## β-Si3N4(0001) terminated with 6.0 NH2 and 6.0 NH groups per nm², reaction N-H* + Mn(EtCp)2 → N-Mn(EtCp)* + EtCpH (first ligand exchange), 1.50 nm² slab cell
r²SCAN+rVV10 results
remark: the gas's spin state is unsure
zero-point correction to E_TS, with the separated reactants as the zero of energy: -0.11 eV
zero-point vibrational energy (ZPVE) correction to the adsorption energy of the reactant before it reacts: 0.07 eV
ΔE_ZPE of the overall reaction, from separated reactants to separated products: -0.02 eV

## dried amorphous SiO2, with strained, exposed Si and 1.4 free OH per nm², reaction O-H* + Si2Cl6 → O-Si(SiCl3)Cl2* + HCl (first ligand exchange; SiCl3 = trichlorosilyl), periodic cell with a 1.45 nm² cross section
r²SCAN+rVV10 results
remark: one patch of a glass that a learned potential made
ΔZPE‡ relative to the separated reactants: -0.01 eV
zero-point contribution to the reaction energy, with reactants and products each at infinite separation: -0.09 eV